Experiment gives Pd2Si (P-62m) a work function of 5.1 eV. At the PBEsol level, Fe2P-type palladium silicide(10-10) surface (16.8-Å-thick slab) shows an E_vac − E_F of 4.81 eV.